With DFT-r2SCAN, we obtain for orthorhombic Y2Co2Al in Immm, #71 a states at the Fermi level per eV per atom of its element (Y 4d) of 0.39, a states at the Fermi level per eV per atom of its element (Co 3d) of 0.32 and a states at the Fermi level per eV per atom of its element (Al 3p) of 0.39.
Calculations on tetragonal YRu2Ga2 in I4/mmm, #139 with DFT-r2SCAN yield a states at the Fermi level of 0.46 per eV per atom.
Calculations on tetragonal Th3Am2O9 in I-4m2, #119 with DFT-r2SCAN yield a volume of 15 Å³/atom.
With DFT-HSE06, we obtain for cubic AgS2 in Pa-3, #205 a theoretical band gap of 0.0 eV.
Calculations on rhombohedral CuNbO3 in R-3, #148 with DFT-r2SCAN yield an electron density of states mass of 12 m_e, an effective density of conduction states at 300 K of 9.8e+20 per cm³, a distance to the next conduction band of 0.09 eV, a hole mass of 9.2 m_e, a hole density of states mass of 22 m_e and an effective density of valence states at 300 K of 2.7e+21 per cm³.
Calculations on tetragonal RhPd4Al5 in P4/mmm, #123 with DFT-r2SCAN yield a unscreened plasma energy of free electrons of 6.74 eV, a least unscreened plasma energy over polarisations of 6.63 eV, a lowest plasmon of 18.96 eV, a plasmonic quality −ε1/ε2 at 633 nm of 1.8, a sunlight absorbed by an opaque piece of 30 % and a daylight through a 10 nm film of 64 %.
With DFT-r2SCAN, we obtain for hexagonal Li2Ca2Si2O7 in P6_122, #178 an electron mass (in the ab plane) of 0.55 m_e and an electron mass (along c) of 0.51 m_e.
With DFT-r2SCAN, we obtain for rhombohedral Rh3Pb2S2 in R-3m, #166 a states at the Fermi level per eV per atom of its element (Rh 4d) of 0.73, a states at the Fermi level per eV per atom of its element (Pb 6s) of 0.17, a states at the Fermi level per eV per atom of its element (Pb 6p) of 0.14 and a states at the Fermi level per eV per atom of its element (S 3p) of 0.27.
With DFT-r2SCAN, we obtain for trigonal MnNiSb2 in P-3m1, #164 a field gradient Vzz (Mn) of -3.62 ×10²¹ V/m², a field gradient's asymmetry (Mn) of 0.00, a quadrupole coupling size (Mn) of 28.9 MHz, a highest NQR line (Mn) of 8.67 MHz, a field gradient Vzz (Ni) of -1.24 ×10²¹ V/m² and a field gradient's asymmetry (Ni) of 0.00.
Calculations on Hf3CPN in P-3m1 with DFT-r2SCAN yield a width of hyperbolic range of 0.00 eV and a mean interband ε2 from 800 to 2500 nm of 40.
With DFT-r2SCAN, we obtain for Co2RhSe6 in C2/m a states at the Fermi level per eV per atom of its element (Co 3d) of 0.32, a states at the Fermi level per eV per atom of its element (Rh 4d) of 0.34 and a states at the Fermi level per eV per atom of its element (Se 4p) of 0.14.
With r2SCAN+U+rVV10, we obtain for triclinic CoSb2O3Br2 in P-1, #2 a mean Bader charge (Co) of 1.35 e, a mean Bader charge (Sb) of 1.88 e, a mean Bader charge (O) of -1.29 e and a mean Bader charge (Br) of -0.61 e.